We ran ωB97M-V//ωB97X-D3(BJ) on gaseous GaH2(thf) (name: dihydrido(tetrahydrofuran)gallium) (remark: not checked against measurements) and found that its adiabatic electron affinity (the anion is in loosely held pieces) is 0.92 eV. We ran B2GP-PLYP-D3(BJ)//ωB97X-D3(BJ) on gaseous SiF3I (name: trifluoroiodosilane) (remark: not checked against measurements) and found that its adiabatic electron affinity is 0.69 eV and its anion vertical detachment energy is 2.62 eV. When gaseous SiH2(iBu) (name: dihydrido(isobutyl)silicon) is calculated with CCSD(T)//ωB97X-D3(BJ), the adiabatic electron affinity is 1.27 eV. We ran ωB97M-V//ωB97X-D3(BJ) on gaseous Hacac (name: acetylacetone (enol)) (remark: more diffuse functions might bind the anion more; the ion is at best metastable; a dipole-bound anion wouldn't show in this basis) and found that its adiabatic electron affinity is -0.19 eV. We ran B2GP-PLYP-D3(BJ)//ωB97X-D3(BJ) on gaseous IrO2H2 (name: dihydridodioxoiridium) (remark: not checked against measurements; a ground state's spin is unsure) and found that its adiabatic electron affinity is 1.55 eV. We ran r2SCAN-D4//ωB97X-D3(BJ) on gaseous SnMe3(SiMe3) (name: trimethyl(trimethylsilyl)tin) (remark: not checked against measurements; the ion is at best metastable) and found that its adiabatic electron affinity is -0.40 eV and its anion vertical detachment energy is 0.62 eV. When gaseous GaMe3 (name: trimethylgallium (TMGa)) is calculated with B2GP-PLYP-D3(BJ)//ωB97X-D3(BJ) (remark: not checked against measurements; the ion is at best metastable), the adiabatic electron affinity is -0.18 eV and the anion vertical detachment energy is 0.57 eV. When gaseous HOCH2CH2O is calculated with ωB97M-V//ωB97X-D3(BJ) (remark: not checked against measurements), the adiabatic electron affinity is 2.18 eV.